r²SCAN run on trigonal CN₂SnTi₂ (P3m1) finished: average DOS within approximately ±0.2 eV of the Fermi level = 0.241 states/eV per atom
GGA-PBEsol run on cubic metallic lithium (Li) (Im-3m) finished: average DOS within approximately ±0.2 eV of the Fermi level = 0.480 states/eV per atom, average band velocity magnitude at E_F = 8.385 10⁵ m/s, G_H = 4.31 GPa, polycrystalline Young's modulus (Hill) = 11.69 GPa, second-order elastic constant C11 = 14.61 GPa, second-order elastic constant C12 = 13.11 GPa [measured: shear modulus 4.22 GPa, Young's modulus 11.7 GPa (bcc), C11 13.5 GPa (bcc, 298 K), C12 11.44 GPa (bcc, single crystal, 298 K)]
PW91 run on niobium disulphide (NbS₂), freestanding sheet, on the lattice of HfS2 finished: average DOS within approximately ±0.2 eV of the Fermi level = 0.929 states/eV per atom
LAK run on hexagonal RhRu₉ (P-6m2), -1% biaxial strain in the (0001) plane finished: average DOS within approximately ±0.2 eV of the Fermi level = 0.808 states/eV per atom
r²SCAN run on hexagonal CaIn₂ (P6₃/mmc) finished: average DOS within approximately ±0.2 eV of the Fermi level = 0.124 states/eV per atom
MS2 run on rhombohedral AgAu (R-3m) finished: average DOS within approximately ±0.2 eV of the Fermi level = 0.273 states/eV per atom, average band velocity magnitude at E_F = 13.47 10⁵ m/s
BLYP run on tetragonal Ba₂CuHgO₄ (P4/mmm), -3% biaxial strain in the (001) plane finished: average DOS within approximately ±0.2 eV of the Fermi level = 0.086 states/eV per atom, ΔE vs. the undeformed cell = 18.40 meV/atom, mean in-plane stress σ_∥ (positive = tensile) = -5.311 GPa
vdW-DF-cx run on Cu₂Sb₂Se₅, freestanding sheet finished: average DOS within approximately ±0.2 eV of the Fermi level = 0.643 states/eV per atom
GGA-PBEsol run on rhombohedral Au₂GaLi₄Pb (R3m) finished: average DOS within approximately ±0.2 eV of the Fermi level = 0.284 states/eV per atom
GGA-PBEsol run on Ti2Sn (P63/mmc), at 7.5 GPa (remark: doubtful) finished: average DOS within approximately ±0.2 eV of the Fermi level = 0.491 states/eV per atom
revPBE run on rock-salt VN (Fm-3m) (remark: doubtful: the cell's symmetry or starting geometry may have kept it from a lower structure) finished: average DOS within approximately ±0.2 eV of the Fermi level = 0.880 states/eV per atom, average band velocity magnitude at E_F = 4.274 10⁵ m/s, G_H = 156.6 GPa, polycrystalline Young's modulus (Hill) = 400.7 GPa, second-order elastic constant C11 = 587.8 GPa, second-order elastic constant C12 = 160.6 GPa [measured: shear modulus 142 GPa (NaCl type), Young's modulus 380 GPa (cubic, 298 K); VN (cubic, Fm-3m): C11 530 GPa (epitaxial single-crystal film on MgO(001), 1.2 um thick, SAW velocity directional variation), C12 121 GPa (epitaxial single-crystal film on MgO(001), 1.2 um thick, SAW velocity directional variation)]
GGA-PBE run on TiVO4 (I-4m2), +3.6% biaxial strain in the (001) plane finished: average DOS within approximately ±0.2 eV of the Fermi level = 0.603 states/eV per atom, DOS spin polarization near E_F = 94.92 %, largest atomic spin magnetic moment = 0.964 Bohr magnetons, ΔE vs. the undeformed cell = 24.46 meV/atom, mean in-plane stress σ_∥ (positive = tensile) = 9.734 GPa
optB88-vdW run on WReS4 (P-6m2), at 6 GPa finished: average DOS within approximately ±0.2 eV of the Fermi level = 0.593 states/eV per atom
LDA run on hexagonal AuGaMg (P-62m), -1% biaxial strain in the (11-20) plane finished: average DOS within approximately ±0.2 eV of the Fermi level = 0.283 states/eV per atom
GGA-PBEsol run on tetragonal Al₃CoCu (I4mm), +2% biaxial strain in the (001) plane finished: average DOS within approximately ±0.2 eV of the Fermi level = 0.395 states/eV per atom, mean in-plane stress σ_∥ (positive = tensile) = 2.429 GPa
GGA-PBE run on cubic Mn₂SnW (Fm-3m), +3.6% biaxial strain in the (001) plane, other dimensions held (remark: doubtful) finished: average DOS within approximately ±0.2 eV of the Fermi level = 0.351 states/eV per atom